{"compound": "LaSc3As4Se4", "space_group": "Pm", "system": "+1.5% biaxial strain in the (010) plane", "method": "N12", "calculated band-gap energy [eV]": 0.00}
{"compound": "CuSO4", "space_group": "I-4", "method": "r2SCAN", "density ρ [g/cm³]": 3.502, "average nearest-neighbor distance ⟨dNN⟩ [Å]": 1.554, "length of lattice vector a [Å]": 5.551, "cell length c [Å]": 4.912, "mean distance between the copper site and the 4 closest atoms [Å]": 1.938, "lab value": "CuSO4 (chalcocyanite, Pnma): density 3.902 g/cm³ (synthetic, from X-ray cell)"}
{"compound": "orthorhombic Tl2IrPO8", "space_group": "No. 65", "method": "MACE-MPA-0 (machine-learned potential)", "volume [Å³ per atom]": 12.5}
{"compound": "La2NiCuGe2", "space_group": "P-6m2", "system": "+1% biaxial strain in the (0001) plane", "method": "BEEF-vdW", "calculated band-gap energy [eV]": 0.00}